DFT results

r2SCAN+D3(BJ)-ATM run on ZrGeO4 [I41/a], Zn substituting for Zr, 1 in 8 finished: cell spin magnetic moment = 2 μ_B, largest atomic spin magnetic moment = 0.189 μ_B
r2SCAN+D3(BJ) run on rhombohedral KYIn2I6 [R3, rhombohedral], neutral Y-on-In antisite defect (Y(In)) (site 1 of 2), cell size N_atoms = 30 finished: cell spin magnetic moment = 2 μ_B, largest atomic spin magnetic moment = 0.420 μ_B
mBEEF run on Sc2Al3N5 [Imm2], neutral Sc vacancy, 50-atom cell finished: cell spin magnetic moment = 3 μ_B, largest atomic spin magnetic moment = 0.564 μ_B
BEEF-vdW run on In3AlAs4 [Cm], Ti substituting for Al (site 2 of 2), 1 in 6 (remark: doubtful: the moment doesn't fit the electron count, so bands are partly filled on this k-mesh) finished: cell spin magnetic moment = 0.779 μ_B, largest atomic spin magnetic moment = 0.705 μ_B
DFT-r2SCAN run on tetragonal Ni3Au [I4/mmm, tetragonal], Li substituting for Ni (Li(Ni)) (site 1 of 2), 4.17% Li-doped (remark: doubtful: the k-mesh, or the interpolation on it, may be too coarse) finished: cell spin magnetic moment = 14.43 μ_B
DFT-PBEsol run on monoclinic H2CuSe2O6 [P2_1/c, monoclinic], Bi substituting for Cu (Bi(Cu)), on 1 of 4 sublattice sites (remark: not the ground state) finished: cell spin magnetic moment = 2 μ_B, largest atomic spin magnetic moment = 0.480 μ_B
DFT-r2SCAN run on TiMn2O6 [P-31m], neutral O interstitial, 27-atom cell (remark: not the ground state) finished: cell spin magnetic moment = 18 μ_B, largest atomic spin magnetic moment = 2.574 μ_B
r2SCAN+rVV10 run on orthorhombic Cr2TiO4 [Fddd, orthorhombic], neutral O self-interstitial (O(i)), cell size N_atoms = 28 (remark: doubtful: it relaxed to a cell whose proportions differ from the given one's by over 8%) finished: cell spin magnetic moment = 0.000 μ_B, largest atomic spin magnetic moment = 3.098 μ_B